* monoclinic V3Fe2Co3 (space group Pm): DFT-PBEsol (remark: doubtful) mean bond length between the V site and its 12 nearest neighbours 2.590 angstrom
* monoclinic V4Pd5Pt3 (space group C2): DFT-r2SCAN mean bond length between the V site and its 12 nearest neighbours 2.716 angstrom